| compound | theory | result |
|---|---|---|
| CoCp adsorbed on Co/Si-terminated CoSi2(110) | rev-vdW-DF2 | smallest bond length between Co of the adsorbate and Si of the surface 2.33 Å; shortest cobalt-cobalt bond from adsorbate to surface 2.62 Å; smallest bond length between C of the adsorbate and Si of the surface 1.96 Å; smallest bond length between C of the adsorbate and Co of the surface 2.19 Å; longest intra-adsorbate Co-C bond length 2.14 Å; d_max(C-C) within the adsorbate 1.51 Å |
| Co(CH3CH(CH3)NC(CH3)NC(CH3)CH3) adsorbed on Co/Si-terminated CoSi(100) | rev-vdW-DF2 | smallest bond length between Co of the adsorbate and Si of the surface 2.17 Å; shortest cobalt-cobalt bond from adsorbate to surface 2.53 Å; smallest bond length between C of the adsorbate and Si of the surface 1.98 Å; smallest bond length between N of the adsorbate and Co of the surface 1.95 Å; d_max(C-C) within the adsorbate 1.53 Å; longest intra-adsorbate Co-N bond length 2.03 Å |